Calculated properties

Task: estimate the MACE-MPA-0 (machine-learned potential) result for Au$_{6}$Ga$_{3}$Nb$_{2}$Ta (Cmmm, orthorhombic).
Answer: average volume per atom 17.2 A^3/atom

Task: estimate the r2SCAN meta-GGA result for As$_{2}$Cr$_{3}$O$_{2}$Sr$_{2}$ (I$\bar{4}$m2, tetragonal) (-1% biaxial strain in the (001) plane).
Answer: average volume per atom 16.8 A^3/atom

Task: estimate the rev-vdW-DF2 result for rhombohedral boron monosulfide.
Answer: average volume per atom 13.6 A^3/atom

Task: estimate the DFT-LDA result for GeSi$_{2}$ (Imma, orthorhombic).
Answer: average volume per atom 20.5 A^3/atom